With DD-RSH-CAM, we obtain for Y_Zr in ordered Hf0.5Zr0.5O2 (Cmmm, orthorhombic) (remark: a lower state may be missing; the carriers may be the host's own; a charge may not be stable; a further charge may be stable; this method missed its lab check) a q_max (stable charge states) of 1 e.

With scalar-relativistic PBE0, we obtain for a pair of neutral Ne and S atoms in vacuum (ΔE = E_pair − ΣE_atom, lowest electronic state identified) (remark: not checked against measurements) an energy relative to the separated atoms at R = 0.8 Å of 87.10 eV, an energy relative to the separated atoms at R = 0.9 Å of 52.19 eV, an energy relative to the separated atoms at R = 1 Å of 32.20 eV, an energy relative to the separated atoms at R = 1.1 Å of 20.42 eV, an energy relative to the separated atoms at R = 1.2 Å of 13.31 eV and an energy relative to the separated atoms at R = 1.3 Å of 8.947 eV.

Calculations on an O atom (bonded to 4 Zn; 2.98 Å from the defect) at interstitial H (charge -1; as a hydroxyl; nearest metals Zn at 2.3 Å, Zn at 2.4 Å, Zn at 2.8 Å, Zn at 2.8 Å and In at 2.8 Å) in amorphous In-Ga-Zn oxide (In:Ga:Zn = 5:1:6) with LAK on r²SCAN geometries (remark: such values missed their lab check; a learned potential made the glass; it may ionize in a larger cell; metals trap two of the electrons, and in HSE06 such forms are almost never as stable as charge +1; includes a lasting rearrangement of the glass) yield a ¹⁷O C_Q of 0.93 MHz.

Calculations on a random distribution of interstitial boron in Ta (Im-3m, cubic) (defect-to-lattice-site ratio 6.0:100) with PBEsol yield a root-mean-square displacement of atoms from their ideal lattice positions of 0.19 Å, a largest principal strain against the perfect crystal at equal volume (in any cell, uncertain by up to 2 points) of 0.9 % and a mean coordination number (CN) of an interstitial with Ta atoms of 6.

Calculations on an ordered monolayer of the phosphonic acid C2H7O3P (R-PO(OH)2 → RPO3H* + ½ H2, R = ethyl) on clean Cu(111) (5.21 molecules/nm², 2 per cell) with optB88-vdW on rev-vdW-DF2 geometries (remark: not checked against measurements) yield a reaction energy per molecule relative to the uncoated surface and gas-phase molecules (negative = favorable) of -1.55 eV.

With RPBE//rev-vdW-DF2, we obtain for CH3C(CH)OH* → CH2C(CH)OH* + H* on Rh(111) an energy barrier for the surface reaction from the adsorbed initial state of 0.62 eV.

Calculations on the gas-phase dissociative ionization e⁻ + GaHF → GaF + H⁺ + 2 e⁻ with ωB97M-V//ωB97X-D3(BJ) (remark: not checked against measurements) yield a reaction threshold energy from thermochemistry at 0 K of 14.24 eV.

Calculations on F⁻-assisted hydrolysis of the Si–O bond in Si(OSiH3)(OH)2-OSiH3 (SiO2 cluster model) in aqueous solution (3 added explicit waters, c(etchant) = 1 mol/L, associative path instead of the lowest path located) with LC-ωPBE-D3(BJ)/SMD//B3LYP-D4 (remark: this method missed its lab check) yield a Gibbs free energy of activation ΔG‡ at 25 °C for the greatest climb from the reactants or any previously reached minimum of 75.5 kJ mol⁻¹.

With PBEsol on r²SCAN geometries, we obtain for dissolved Li in TiSi2 (Fddd) (rich limits set by the pure elements or spontaneous vacancies, ignoring other compounds) (remark: not checked against measurements) an activation energy for interstitial diffusion at equilibrium under Ti-rich conditions, referenced to the most stable site of 2.14 eV and an activation energy for interstitial diffusion at equilibrium under Si-rich conditions, referenced to the most stable site of 2.21 eV.

Calculations on the gas-phase dissociative ionization e⁻ + SnH2Me → SnH2 + CH3⁺ + 2 e⁻ with B2GP-PLYP-D3(BJ)//ωB97X-D3(BJ) (remark: not checked against measurements) yield a reaction threshold energy from thermochemistry at 0 K of 11.44 eV.

With r2SCAN, we obtain for Pb_Al in corundum (Al2O3) a Q_Bader(Pb), q = +1 of 2.24 e, a Q_Bader(Pb), q = 0 of 1.76 e and a Q_Bader(Pb), q = -1 of 1.36 e.

Calculations on one Ta atom on a perfect, vacancy-free 1T-HfS2 ML sheet (freestanding) with HSE06+rVV10 on r²SCAN+rVV10 geometries (remark: not checked against measurements; may not be converged) yield a through-sheet diffusion barrier from where the atom lands of 2.85 eV.